HSE06 predicts that a near-interface Ge DB (three Ge back bonds) with extra H in HfO₂/Ge(001) (0.6 Å deep in Ge, interface 2, bottom Ge(001)/HfO₂ interface) (remark: one site in one model; a lower structure may be missing; not checked against measurements) has a binding energy E_b (> 0 if bound) with respect to the H interstitial 5.3 Å deep in Ge, for E_F at the Ge VBM of 1.86 eV, an energy gained on trapping H from an interstitial site 5.3 Å deep in the Ge with E_F at Ge midgap of 1.86 eV and a binding energy E_b vs. H_i located 5.3 Å into the Ge (E_F at the Ge CBM, positive = bound) of 1.38 eV.